| Compound | Symmetry | System | Theory | Remark | Result |
|---|---|---|---|---|---|
| SiC2N4 | Pn-3m | silicon-site gold, 1/8 substitution | r2SCAN+D3(BJ)-ATM | - | energy of substitution 10.73 eV |
| PtCu4Ag | C2/m | - | EAM (force field) | doubtful: it relaxed to a cell whose proportions differ from the given one's by over 8% | S-wave velocity of the polycrystalline material 1.516 km/s; elastic Debye temperature θD 216.3 K |
| MgGa2Te4 | R-3m | tellurium-site iodine (3-fold site), I doping level: 6.25% | HSE06+D3(BJ) | - | calculated largest Eg near the Fermi energy 0.437 eV; calculated HOMO-LUMO gap 0.000 eV |
| ordered InTe0.5S0.5 | - | isolated sheet | TASK | doubtful | ionization potential (IP) 5.99 eV |
| ZrTeHI | R3m | sheet, 1 layer | LDA | - | energy of cleavage 0.24 J/m² |
| ZnTe2V2O10 | P-1 | neutral missing oxygen atom (site 1 of 5), supercell size: 30 atoms | r²SCAN | - | calculated largest Eg near the Fermi energy 1.366 eV; calculated HOMO-LUMO gap 0.412 eV |
| ScAlN2 | Pmm2 | - | LDA | - | calculated largest Eg near the Fermi energy 0.668 eV; calculated HOMO-LUMO gap 0.668 eV |
| (100) BaLaAu4 surface | I-4m2 | 4.2 Å thin film | PBEsol | - | D(E) averaged from about 0.2 eV below to about 0.2 eV above EF 0.596 states/eV per atom |
| (100) ordered Cd0.5Zn0.5S0.5Se0.5 surface | Pmn21 | 8.1 Å thin film | PBEsol | - | ionization potential (IP) 5.96 eV |
| Sb2Se3 | - | sheet | PBEsol | - | electron affinity (EA) 4.46 eV |
| (11-20) ordered Ta2Ga0.5Al0.5C surface | P-6m2 | 4.6 Å thin film | HSE06 | - | D(E) averaged from about 0.2 eV below to about 0.2 eV above EF 0.236 states/eV per atom |
| V2RuIrRh8 | C2/m | - | r²SCAN | - | D(E) averaged from about 0.4 eV below to about 0.4 eV above EF 0.886 states/eV per atom; Voigt–Reuss–Hill shear modulus 164.8 GPa; E_VRH 414.2 GPa; mixing energy relative to VIrRh4 and VRuRh4 in the Cmmm structure -0.898 meV/atom; ν (Hill average) 0.257; longitudinal sound velocity vl (polycrystalline) 6.368 km/s |